Calculated properties

When a dilute Si impurity in palladium sulfide Pd3S (#63) is calculated with r2SCAN (remark: it replaces S), the heat of solution at saturation is 1.16 eV and the change of volume is 0.5 Å³ per solute atom. We ran HSE06 on a randomly mixed alloy of GeSe1.5S0.5 (#122) and found that its gaps to the conduction edge at other points (near k = (0.23, 0, 1)) is 2.71 eV and its gaps to the conduction edge at other points (zone-boundary point k = (0.5, 0.5, 0)) is 2.88 eV.